Task: estimate the r2SCAN result for an O atom (neighbours Ga at 2.03 Å (which has 4 O), Zn at 2.04 Å (4 O), In at 2.09 Å (6 O), Zn at 2.11 Å (4 O); 3.61 Å from the defect) at interstitial H (charge -1; as H on metal; nearest metals Zn at 1.7 Å, In at 2.1 Å, Zn at 2.9 Å, Ga at 3.0 Å and In at 3.2 Å) in amorphous-phase InGaZnO4 (remark: such values missed their lab check; a learned potential made the glass; usually not the lowest form at this charge; includes a lasting rearrangement of the glass).
Answer: quadrupole coupling C_Q of ¹⁷O -2.38 MHz and field-gradient asymmetry η 0.54